NiAlGa (Amm2) by HSE (remark: doubtful: the k-mesh, or the interpolation on it, may be too coarse) => density of states N(E) averaged over approximately E_F ± 0.2 eV 0.304 states/eV per atom
B3 MgSe, -1.5% biaxial strain in the (110) plane by MS1 => mean atomic volume 26.1 Å^3/atom
Cd2I3Cl3 (C2), +1% biaxial strain in the (001) plane by HSE => calculated E_g (direct) 3.551 eV
Zr3NiIn2 (P-3m1) by LDA => E_f -0.20 eV atom⁻¹
VMnGa (I4mm), +1.5% uniaxial strain along [001], other dimensions held by HSE (remark: without LO-TO splitting) => top zone-centre optical mode 393 cm-1
BaAg2Sn2 (I4/mmm), +1.5% biaxial strain in the (100) plane by HSE => calculated bandgap energy 0.00 eV
WInO4 (Cmmm), +3% biaxial strain in the (001) plane, other dimensions held by PET-MAD-S 1.6 (machine-learned potential) (remark: without LO-TO splitting) => top zone-centre optical mode 767 cm-1
Si2GeC (P-4m2) by GFN1-xTB (tight binding) => density of states N(E) averaged over approximately E_F ± 0.4 eV 0.184 states/eV per atom